Task: estimate the r2SCAN result for tetragonal Pt4TaLa2Ge3 (P-4m2, #115).
Answer: 5d orbital population per La atom (occupied states) 2.2, E_F-referenced center of mass of the occupied La 5d partial DOS -2.65 eV, 4f orbital population per La atom (occupied states) 0.2, E_F-referenced center of mass of the occupied La 4f partial DOS -2.05 eV, 5d orbital population per Ta atom (occupied states) 3.9 and E_F-referenced center of mass of the occupied Ta 5d partial DOS -2.79 eV

Task: estimate the r2SCAN+rVV10 result for orthorhombic AgLaTe2 (Amm2, #38).
Answer: electron effective mass 0.34 m_0

Q: What does r2SCAN give for Ta3Fe7NiPt (P3m1)?
A: The 5d orbital population per Ta atom (occupied states) is 4.1, the E_F-referenced center of mass of the occupied Ta 5d partial DOS is -2.67 eV, the 3d orbital population per Fe atom (occupied states) is 6.8, the E_F-referenced center of mass of the occupied Fe 3d partial DOS is -2.64 eV, the 3d orbital population per Ni atom (occupied states) is 8.8 and the E_F-referenced center of mass of the occupied Ni 3d partial DOS is -2.47 eV.

Q: What does r2SCAN give for orthorhombic Cu4Lu3Ge4 (Immm, #71)?
A: The 4s orbital population per Ge atom (occupied states) is 1.3, the E_F-referenced center of mass of the occupied Ge 4s partial DOS is -9.24 eV, the 4p orbital population per Ge atom (occupied states) is 3.3 and the E_F-referenced center of mass of the occupied Ge 4p partial DOS is -3.26 eV.

Task: estimate the r2SCAN result for triclinic KSb2PO12S2 (P-1, #2).
Answer: bulk-to-shear modulus ratio 1.72, longitudinal acoustic velocity 3.83 km/s, shear-wave speed c_s 2.19 km/s, average speed of sound 2.43 km/s, θ_D 298 K and theoretical minimum κ_L 0.78 W/(m·K)

Task: estimate the r2SCAN result for tetragonal PtRh3La2Ge4 (P-4m2, #115).
Answer: 5d orbital population per Pt atom (occupied states) 8.9, E_F-referenced center of mass of the occupied Pt 5d partial DOS -3.96 eV, 4s orbital population per Ge atom (occupied states) 1.4, E_F-referenced center of mass of the occupied Ge 4s partial DOS -9.10 eV, 4p orbital population per Ge atom (occupied states) 2.7 and E_F-referenced center of mass of the occupied Ge 4p partial DOS -3.48 eV

Task: estimate the r2SCAN result for tetragonal AgIrHf4 (P4/mmm, #123).
Answer: electronic density of states N(E_F) with SO coupling 0.49 per eV per atom

Task: estimate the r2SCAN result for hexagonal Ti6Si2P (P-62m, #189).
Answer: absorption cross section per unit volume of a small sphere in water from 400 to 700 nm 15 μm²/μm³ and absorption cross section per unit volume of a small sphere in water from 700 to 1350 nm 3.8 μm²/μm³

Task: estimate the r2SCAN result for Ag5BiS5 (C2/m).
Answer: electric field gradient (EFG) V_zz at bismuth nuclei -10.3 ×10²¹ V/m², electric field gradient asymmetry η at the bismuth nucleus 0.89, magnitude of C_Q(Bi) 105 MHz and max. NQR freq. (Bi) 16.4 MHz

Task: estimate the r2SCAN result for La2IrGa2 (C2/m).
Answer: formation energy -0.8 eV per atom

Task: estimate the r2SCAN result for Sr5NpN5 (C2).
Answer: unsigned on-site spin magnetic moment (Np, w/ SOC) 1.12 Bohr magnetons

Task: estimate the r2SCAN result for monoclinic CuPtRh6 (C2/m, #12).
Answer: electronic density of states N(E_F) with SO coupling 1.16 per eV per atom and cohesive energy per atom with spin-orbit coupling (SOC) 5.07 eV per atom